Simulation summary

compound, space group, case, functional, remark, result
NaTa7Nb2C9, P2/m, interstitial He, r2SCAN, -, interstitial helium binding energy -2.09 eV; relaxation volume of one He interstitial 4.6 Å^3; change in the cell's net magnetic moment due to a single helium interstitial 0.00 μB
RbZr2OTe2, "P-3m1, #164", -, r²SCAN+rVV10, -, surface energy γ of the lowest-energy face in its most stable termination 0.11 J m-2
orthorhombic CsPbCl3, Pnma, -, HSE06, -, computed Eg^dir 3.13 eV
Zr30In5Bi18O, "P-31m, #162", -, r2SCAN, -, formation enthalpy -0.51 eV/atom
PtIn2Te2Se2, "P3m1, #156", -, r²SCAN+rVV10, -, net magnetic moment μ 0.00 μB per atom
ordered Ba0.5Sr0.5Ge, "Pmmn, #59", (001) slab, r2SCAN, -, surface energy per unit area 0.27 J m-2
CuMg31Ti7NbN32, P1, -, r²SCANh, -, computed E_gap with SO coupling 1.80 eV; energy relative to competing phases 57 meV per atom
Mg4Zn4Sn7As16, "P-4, #81", -, r²SCAN+rVV10, -, mass density 4.96 g/cm3; energy relative to competing phases 126 meV per atom; cohesive energy 3.02 eV/atom; density of states at the Fermi energy 0.39 per eV per atom
NiPd2Te2, "P321, #150", "(10-10) slab, non-spin-polarized", r2SCAN, -, electron work function 4.97 eV
Sc3Mo8N16, "P63/mmc, #194", (0001) slab, r2SCAN, -, surface energy per unit area 1.78 J m-2
Ba3Hf5O13, Pmma, -, HSE06, -, computed band gap Eg 5.01 eV
YCu3Ga2Rh2O12, "Pn-3, #201", -, r2SCAN, -, compression modulus 233 GPa
La3BeAlO7, P63, -, r²SCAN+U, -, formation enthalpy -3.54 eV/atom
AcCu2Si2, I4/mmm, -, r2SCAN, -, compression modulus 105 GPa
NaAc3CdO6, R3m, -, r2SCAN, -, formation enthalpy -2.80 eV/atom
Th2CN, "R-3m, #166", (10-14) slab, r2SCAN, -, ΔE_ads of undissociated H2 at the r²SCAN level -0.15 eV
Ti47VGe47B, Pm, -, r2SCAN, -, volume 15.8 Å3/atom
Rb2LiPtF5, "P4/mmm, #123", -, HSE06, -, computed band gap Eg 4.48 eV
Ge11TcTe8Se4, "P3m1, #156", -, r²SCAN+rVV10, -, formation enthalpy -0.02 eV/atom
K2BaO2, "P-3m1, #164", -, r²SCAN+rVV10, -, shear modulus of elasticity 21 GPa; elastic modulus 53 GPa
AgSc15O16(SeO3)8, "P1, #1", -, HSE06, -, computed band gap Eg 2.68 eV
Cu3Al, Pmmn, (001) surface, r2SCAN, "on (001), C next to Cu, O to Al and Cu", r2SCAN activation energy for dissociation of adsorbed CO2 0.76 eV; dissociative adsorption barrier of gas-phase CO2 (r2SCAN) 0.65 eV; r2SCAN dissociative adsorption energy of CO2 (adjacent fragments) -0.01 eV; r2SCAN transition-state energy for CO2 dissociation 0.65 eV
Sc2TeI4, "C2/m, #12", -, r²SCAN+rVV10, -, net magnetic moment μ 0.00 μB per atom
Ba2Sr2MgCdMo2O12, R-3, (0001) surface, r²SCAN+rVV10, may be polar, surface energy per unit area 1.71 J m-2